{"compound": "C1 Li1 S2 Ta2", "space_group": "P-3m1", "system": "face: (0 0 1)", "method": "r2SCAN, with faces that PET-OMat relaxed and DFT didn't", "E_f of a 5 nm particle (ML-relaxed slabs, no DFT relaxation) [eV/atom]": -1.089}
{"compound": "AgCuZnCl4", "space_group": "I-4", "system": "(001) surface", "method": "the study of adsorption in HSE06 (starting from r2SCAN's structures)", "energy of adsorption of CO from the Heyd–Scuseria–Ernzerhof (HSE06) functional [eV]": -0.61}
{"compound": "As1 Nb1 O5", "space_group": "C2", "method": "r2SCAN+D4", "E_f [eV/atom]": -2.14}
{"compound": "CaMgSi", "space_group": "P63/mmc", "system": "(10-12) surface", "method": "r²SCAN", "work function φ [eV]": 2.96}
{"compound": "B6 Ta2 V1", "space_group": "R-3m", "method": "r²SCAN", "highest magnetic moment on any atom [μ_B]": 1.08, "μ0M [T]": 0.00, "absolute value of the spin polarization at EF [%]": 0.0, "E(lowest non-FM order) − E(FM) [meV per magnetic atom]": -46.2}
{"compound": "Au1 B1 O3", "space_group": "P6_3/mmc", "method": "HSE", "theoretical E_gap [eV]": 2.15}
{"compound": "Ru: the Ru(0001) surface with 3 N and 2 H added, structure 6d79e8", "method": "Our DFT code (PBEsol)", "net change in energy since the start [eV]": 0.31}
{"compound": "lone Zr in HfO2, 2 nm on 1.25 nm of SiO2", "method": "VASP (HSE06 single points, Freysoldt)", "Eb [eV]": 0.000, "log10 of the threshold voltage shift in mV": -0.887, "log₁₀[Jg/(A/cm²)]": -2.74, "log10(RTN/µV)": 1.95}
{"compound": "ErNiGe3", "space_group": "Cmmm", "method": "r²SCAN", "average volume per atom [Å^3/atom]": 17.6}
{"compound": "WS2 with Ta impurities at 10^18 cm⁻³, grown at 1100 °C under conditions corresponding to 0.1 on a scale from anion-poor (0) to anion-rich (1)", "method": "VASP (PBEsol with hybrid band edges)", "common logarithm of the number of holes per cubic centimeter": 16.84, "acceptor ionization energy EA [eV]": 0.203, "log₁₀ of the solubility C_sol in cm⁻³": 20.57, "thermodynamic supersaturation [eV]": -1.41}
{"compound": "Bi1 O2 Tl1", "space_group": "C2/c", "method": "r2SCAN+rVV10", "net spin moment [μB per atom]": 0.00}
{"compound": "Bi1 Sn5 U2", "space_group": "Pmmm", "method": "r²SCAN", "highest magnetic moment on any atom [μ_B]": 2.58, "μ0M [T]": 0.00, "absolute value of the spin polarization at EF [%]": 0.0, "E(lowest non-FM order) − E(FM) [meV per magnetic atom]": -102}
{"compound": "Au1 Cs1", "space_group": "Fm-3m", "method": "r²SCAN", "net spin moment [μB per atom]": 0.00}
{"compound": "Mg1 Ni1 Tb1", "space_group": "Cmcm", "method": "GGA-PBEsol", "remark": "4f moments left out", "net spin moment [μB per atom]": 0.00}
{"compound": "Zr2Ti5N8", "space_group": "C2/m", "method": "r²SCAN", "average volume per atom [Å^3/atom]": 10.7}
{"compound": "Cd1 Pt1 Sb1", "space_group": "F-43m", "method": "r²SCAN", "net spin moment [μB per atom]": 0.00}
{"compound": "Sb incorporated in Ge(001) at ε = −1.5% under As exposure with Δμ(As) = −0.4 eV", "method": "r²SCAN", "surface formation energy [J m⁻²]": 0.753, "clearing chemical potential [eV]": -0.700, "distance in chemical potential to a phase boundary [eV]": 0.30, "segregation energy (E_segr) [eV]": -1.77}
{"compound": "Ba1 Li1 Sb1", "space_group": "P6_3/mmc", "system": "(10-12) surface plane", "method": "r2SCAN+rVV10", "E_surf [J m⁻²]": 0.68}
{"compound": "beryllium-doped BAs with a dopant concentration of 10^19.6 cm⁻³, annealed at 700 °C after growth at 850 °C, an anion share of 0.5 and a hydrogen partial pressure of 10^−1 bar", "method": "HSE (25% exact exchange, 33% in cubic BN) defect energies in mass action", "remark": "in holes, at the solubility limit", "log₁₀(doping limit/cm⁻³)": 18.89}
{"compound": "marcasite-type FeP2", "method": "r²SCAN", "E_f [eV/atom]": -0.43, "measured": "formation enthalpy -46 kcal/mol (298 K)"}
{"compound": "1×10¹³ cm⁻³ Mg-doped GaP with +0.42% lattice strain", "method": "effective-mass theory with HSE06 parameters and dopant level", "remark": "the next with an even envelope", "spacing to the next energy level [meV]": 24.2}
{"compound": "Al2O3: α-Al2O3 with 1 Hf, 2 O and 1 H added, and 1 Al removed, in charge state +2, structure 05e02c", "method": "Our DFT code (PBEsol)", "net change in energy since the start [eV]": -1.05}
{"compound": "zinc-doped AlSb with a dopant concentration of 10^19.3 cm⁻³, annealed at 400 °C after growth at 800 °C, an anion share of 0.9 and a hydrogen partial pressure of 10^−1 bar", "method": "VASP (PBEsol with hybrid band edges)", "remark": "in holes, at the solubility limit", "log₁₀(doping limit/cm⁻³)": 19.93}
{"compound": "Au2 K2 Te4 Zr1", "space_group": "P4_2/mcm", "method": "r2SCAN+rVV10", "crystal density [g/cc]": 6.16, "energy relative to competing phases [meV per atom]": 27, "E_coh per atom [eV/atom]": 3.66}
{"compound": "Ag1 Ba1", "space_group": "Pnma", "system": "(210) surface plane", "method": "r²SCAN", "work function φ [eV]": 2.42}
{"compound": "ilmenite NaBiO3", "space_group": "R-3", "method": "GGA-PBEsol", "crystal density [g/cc]": 6.41, "measured": "density 6.5 g/cm³ (given as relative density)"}
{"compound": "As3 Cs2 Ni4 P1", "space_group": "P4mm", "method": "GGA-PBE", "E_f [eV/atom]": -0.42}
{"compound": "LiTaSe3", "space_group": "C2", "method": "r²SCAN", "net spin moment [μB per atom]": 0.00}
{"compound": "SrPd3O4", "space_group": "Pm-3n", "system": "(111) surface", "method": "r2SCAN+rVV10", "E_surf [J m⁻²]": 1.75}
{"compound": "Ba5 Cl2 F8", "space_group": "R3m", "method": "r²SCAN", "E_f [eV/atom]": -3.90}
{"compound": "ordered NiGa0.6Al0.4", "space_group": "R-3m", "method": "r²SCAN", "E_f [eV/atom]": -0.49}
{"compound": "As2 Zn1", "space_group": "C222_1", "method": "r2SCAN+rVV10", "net spin moment [μB per atom]": 0.00}